Sr2Nb2O7 (space group Cmc21) by r²SCAN (remark: doubtful) -> hole mass (harmonic mean over directions) 1.984 m_e
Ge4SnS3Te2 (space group R3m) by r²SCAN+rVV10 -> hole mass (harmonic mean over directions) 0.268 m_e
Tl2NbO3F (space group I4mm), -1.5% uniaxial strain along [100] by SCAN+rVV10 -> hole mass (harmonic mean over directions) 1.672 m_e
C6H6N2O4S (space group Cc), +0.75% shear strain between [001] and [010] by HSE06+D3 (remark: doubtful) -> hole mass (harmonic mean over directions) 2.862 m_e
15R-ZnS, +1.5% uniaxial strain along [0001], other dimensions held by vdW-DF-C09 -> hole mass (harmonic mean over directions) 0.426 m_e; vs experiment: unstrained ZnS (phase not stated): hole mass = 0.58 m_e
Ir2SbAsS2 (space group P21), +6.75% shear strain between [100] and [010] by r²SCAN -> hole mass (harmonic mean over directions) 0.461 m_e, energy relative to the unstrained cell 22.25 meV/atom, shear stress 5.955 GPa
BaHSeBr (space group P63mc) by AM05 -> hole mass (harmonic mean over directions) 1.654 m_e, shear modulus (Hill average) 4.75 GPa, Young's modulus (Hill average) 12.93 GPa, elastic constant C11 26.43 GPa, elastic constant C12 22.51 GPa
CaTe2O5 (space group C2/c) by OFR2 -> hole mass (harmonic mean over directions) 2.135 m_e
Cs2CuAuCl2Br4 (space group I4/mmm) by LDA -> hole mass (harmonic mean over directions) 0.419 m_e
Rb2K2Zn2SnSi (space group Amm2) by PBEsol -> hole mass (harmonic mean over directions) 1.052 m_e
K5HF4 (space group R-3m) by r²SCAN -> hole mass (harmonic mean over directions) 4.248 m_e
GaAl4P2As3 (space group R3m), +3.6% shear strain between [11-20] and [0001] by AK13 -> hole mass (harmonic mean over directions) 0.344 m_e
Rb4ZnCdGeSn (space group Cm), on the lattice of Rb4ZnCdPbSn by mBJ -> hole mass (harmonic mean over directions) 1.397 m_e
ordered Ga0.5Al0.5N (space group Cm), -0.8% biaxial strain in the (001) plane by LDA -> hole mass (harmonic mean over directions) 0.604 m_e
CS2 (space group Pa-3) by r²SCAN+rVV10 -> hole mass (harmonic mean over directions) 1.587 m_e
C8H4Cl2N2 (space group C2/c) by LDA (remark: doubtful) -> hole mass (harmonic mean over directions) 1.934 m_e
Ba5N2SeS (space group Cm), on the lattice of Sr5N2SeS by PBEsol -> hole mass (harmonic mean over directions) 1.334 m_e
Ba2SrTa2O8 (space group R-3m), on the lattice of Ba2SrV2O8 by PBEsol -> hole mass (harmonic mean over directions) 1.777 m_e
SrPbCl6 (space group R-3) by GLLB-SC (remark: doubtful) -> hole mass (harmonic mean over directions) 3.179 m_e
Pb3Be2S5 (space group C2/m) by PBEsol (remark: doubtful) -> hole mass (harmonic mean over directions) 0.385 m_e
Ga2Se2Te (space group I41md) by r²SCAN -> hole mass (harmonic mean over directions) 0.484 m_e
Tl2Ag2SeS (space group I-4m2) by PBEsol (remark: doubtful: the gap is so narrow that the bands may be inverted) -> hole mass (harmonic mean over directions) 0.597 m_e
Rb2Li2ZrS4 (space group P1) by PBEsol (remark: doubtful) -> hole mass (harmonic mean over directions) 4.206 m_e
Ti2SiGeO8 (space group Pmma) by N12 -> hole mass (harmonic mean over directions) 1.922 m_e